DFT results

full-Heusler TiFe₂Si
functional: r2SCAN+rVV10
net moment: 0.0 μB/atom

orthorhombic InZn₂Th₂ [Cmmm, No. 65]
functional: r2SCAN meta-GGA
bulk modulus: 78 GPa